First-principles data

Ba$_3$GeN (Pm$\bar{3}$m, no. 221) / r2SCAN / calculated density: 5.119 g/cm3 / average distance from each atom to its closest neighbor: 2.950 Å / lattice parameter a: 5.449 Å / ⟨d⟩ from the Ge site to its 12 NNs: 3.853 Å